First-principles data

| formula | system | method | remark | RA_doped − RA_clean [fΩ m²] | area-specific resistance [fΩ m²] | mean reflection coefficient for electrons [%] | ballistic Landauer conductance per unit area [×10¹⁵ S/m²] |
|---|---|---|---|---|---|---|---|
| Al impurity in a Σ7 [-111](321) symmetric tilt boundary of FCC Ir | substitutional (Ir replaced), solute loading 3.62 atoms per nm² | LAK + Landauer transport | the same calculation in r2SCAN missed its lab check on pure metals' clean boundaries; the solute changed the boundary's structure; may not be converged | 0.085 | 0.901 | 64.0 | 0.7101 |
| Ni at the Σ3 (111)[1-10] symmetric tilt grain boundary (coherent twin) in fcc Al | substituting for Al, 1.21 solute atoms per nm² | r2SCAN + Landauer transport | this method missed its lab check on pure metals' clean boundaries; the solute hardly binds there; the solute's site lies off the boundary plane; may not be converged | 0.007 | 0.143 | 16.6 | 1.166 |
| Cu on the Co site at the Σ3 (112)[1-10] symmetric tilt GB in CaF₂-type CoSi2 | 2.89 solute atoms/nm² | PBEsol + Landauer transport | the same calculation in r2SCAN missed its lab check on pure metals' clean boundaries; the solute changed the boundary's structure; may not be converged | -0.37 | 1.23 | 50.2 | 0.4074 |
| Si in bcc W (at the Σ13 (510)[001] STGB) | interstitial, 1.3 solute atoms/nm² | r2SCAN + Landauer transport | this method missed its lab check on pure metals' clean boundaries; may not be converged | 0.001 | 0.789 | 41.0 | 0.5189 |
| F impurity at the fcc Cu Σ9 (114)[1-10] symmetric tilt GB | substitutional (Cu replaced), solute loading 0.92 atoms per nm² | r2SCAN + Landauer transport | this method missed its lab check on pure metals' clean boundaries; a lower structure may exist; may not be converged | 0.056 | 0.174 | 16.5 | 0.9460 |
| substitutional Co on the Al site at the Σ7(321)[-111] symmetric tilt grain boundary in CsCl-type NiAl | 3.26 solute atoms/nm² | PBEsol + Landauer transport | the same calculation in r2SCAN missed its lab check on pure metals' clean boundaries; the functionals differ widely on the added resistance; what a magnetic solute adds depends strongly on the functional; may not be converged | 0.107 | 0.816 | 46.1 | 0.5653 |
| Zn-doped Σ3 (110) twist grain boundary of bcc Mo | substitutional (Mo replaced), solute loading 2.37 atoms per nm² | LAK + Landauer transport | the same calculation in r2SCAN missed its lab check on pure metals' clean boundaries; may not be converged | 0.19 | 0.982 | 52.2 | 0.5316 |
| P at the hcp Ru Σ7(0001) twist boundary | substitutional (Ru replaced), solute loading 0.75 atoms per nm² | LAK + Landauer transport | the same calculation in r2SCAN missed its lab check on pure metals' clean boundaries; may not be converged | 0.004 | 0.637 | 51.9 | 0.8145 |